PET-OMat-S (machine-learned potential) gives ordered ZnS₀.₂₅Se₀.₇₅ (#38) (uniaxial strain ε = -0.5% along [010]) a volume of 22.7 Å³/atom.
PBEsol gives VRuFePt (#47) (remark: doubtful) a volume of 12.9 Å³/atom.